formula & symmetry & system & functional & remark & result \\
\hline
MgO & Fm$\bar{3}$m, no. 225 & $\mathrm{V_{Mg}}$-$\mathrm{V_{Mg}}$ associate, charge -2, spin 1, about D2h symmetry, nucleus: O with 4 Mg at 2.04 to 2.11 Å, with the most spin, mean of 2 alike & HSE06 & - & isotropic ¹⁷O hyperfine coupling a -21.2 MHz; axial ¹⁷O hyperfine coupling b (A∥ = a + 2b) -61.3 MHz; quadrupole coupling eQVzz/h of ¹⁷O -15.5 MHz; field-gradient asymmetry η 0.10; net spin on the atom (in its Voronoi cell) 0.826 electrons; net s spin on the atom (in its PAW sphere) 0.012 electrons \\
bixbyite In$_{2}$O$_{3}$ & Ia$\bar{3}$, no. 206 & $\mathrm{F_{O}}$-$\mathrm{V_{In}}$ associate, charge -1, spin 1/2, on the In site with 6 O at a mean 2.19 Å, about C1 symmetry, nucleus: O with 3 In at 2.10 to 2.11 Å, 2.99 Å from the atom with the most spin & HSE06 & this charge is never the stable one & isotropic ¹⁷O hyperfine coupling a -5.32 MHz; axial ¹⁷O hyperfine coupling b (A∥ = a + 2b) -4.79 MHz; quadrupole coupling eQVzz/h of ¹⁷O 3.83 MHz; field-gradient asymmetry η 0.12; net spin on the atom (in its Voronoi cell) 0.025 electrons; net s spin on the atom (in its PAW sphere) 0.001 electrons \\
monoclinic HfO$_{2}$ & - & $\mathrm{Si_{Hf}}$, charge +1, spin 1/2, about C1 symmetry, nucleus: O with 1 Si at 1.79 Å and 2 Hf at 2.39 to 2.51 Å, 2.19 Å from the atom with the most spin & r2SCAN on HSE06 geometries & in a test radical the isotropic part was over 25% off the all-electron value & isotropic ¹⁷O hyperfine coupling a -78.3 MHz; axial ¹⁷O hyperfine coupling b (A∥ = a + 2b) -69.6 MHz \\
alpha-quartz SiO$_{2}$ & - & $\mathrm{Al_{Si}}$-$\mathrm{Cu_{i}}$ associate, charge -1, spin 1/2, about C2 symmetry, nucleus: O with 2 Si at 1.60 to 1.72 Å, 2.54 Å from the atom with the most spin, mean of 2 alike & DD-PBE0 on HSE06 geometries & this charge is never the stable one & isotropic ¹⁷O hyperfine coupling a -131 MHz; axial ¹⁷O hyperfine coupling b (A∥ = a + 2b) -24.5 MHz; quadrupole coupling eQVzz/h of ¹⁷O -4.65 MHz; net spin on the atom (in its Voronoi cell) 0.153 electrons \\